First-principles data

1. tetragonal Sc5ZrIn4 in P4/mmm, tetragonal: HSE (remark: doubtful: it includes the strain energy of another functional's geometry) enthalpy of formation -0.42 eV per atom
2. hexagonal Hf6AlAs2 in P-62m, hexagonal, (10-10) slab, film 18.8 angstroms in thickness: r²SCAN computed energy gap 0.00 eV
3. Ti2ZnAl3, (100) slab, around 8 Å in thickness, indices relative to the ordered structure's axes, outermost Al exchanged for In: WC average DOS within approximately ±0.2 eV of the Fermi level 0.655 states/eV per atom
4. orthorhombic Ti3Ir in Immm, orthorhombic, neutral antisite Ti on the Ir sublattice, 36-site supercell: BLYP average DOS within approximately ±0.4 eV of the Fermi level 1.167 states/eV per atom
5. trigonal ZrSnS2Te2 in P-3m1, trigonal, neutral Te monovacancy, 24-site supercell: r²SCAN+D3(BJ) average DOS within approximately ±0.4 eV of the Fermi level 0.389 states/eV per atom
6. orthorhombic TiWCoRu5Al4 in Pmm2, orthorhombic: r²SCAN average distance from Co to its 8 nearest neighbors 2.575 Å
7. Ti3AlIr4Co16 in P-43m: r²SCAN (remark: doubtful) average DOS within approximately ±0.4 eV of the Fermi level 0.955 states/eV per atom, spin polarisation in the vicinity of the Fermi level -50.83 %, largest atomic spin magnetic moment 1.826 μ_B, enthalpy of mixing ΔH_mix from the F-43m end members TiIrCo4 and AlIrCo4 -0.499 meV atom⁻¹
8. monoclinic Hf2VTe6 in C2/m, monoclinic, free-standing 2D crystal, 1-layer: r²SCAN+D3(BJ) average distance from each atom to its closest neighbor 2.817 Å, separation of the outermost nuclei along the surface normal 3.587 Å, cell parameter a 3.841 Å, unit-cell edge length b 20.11 Å
9. tetragonal FeCoPd4 in P4/mmm, tetragonal, (110) slab, film 7.6 angstroms in thickness: GGA-PBEsol work function 4.93 eV
10. TaSe2 in P-6m2, sheet, 1 layer: r²SCAN+D3(BJ) enthalpy of formation -0.83 eV per atom
11. triclinic CuPbF6 in P-1, triclinic, Ga substituting for Cu, 1 of 4 replaced: GGA-PBEsol total magnetic moment per cell 2.074 μ_B, largest atomic spin magnetic moment 0.669 μ_B
12. δ-MoN in P6_3mc, hexagonal, Al substituting for Mo (site 1 of 2), 1 of 16 replaced: LDA average DOS within approximately ±0.4 eV of the Fermi level 0.433 states/eV per atom
13. rhombohedral Ta4BiS7 in R-3m, rhombohedral, dopants on mutually distant sites: TM average DOS within approximately ±0.4 eV of the Fermi level 0.502 states/eV per atom
14. monoclinic Ti3Ni4Ge2Si2 in C2/m, monoclinic, neutral H interstitial, 33-atom cell, μi = μi(pure element): TM (remark: doubtful: it includes the strain energy of another functional's geometry) ΔEf 0.68 eV
15. trigonal SrPtIn in P31m, trigonal, Pb substituting for In, 1 of 9 replaced: HSE average DOS within approximately ±0.4 eV of the Fermi level 0.402 states/eV per atom
16. tetragonal Y2PdGa in P4/mmm, tetragonal: r²SCAN enthalpy of formation -0.79 eV per atom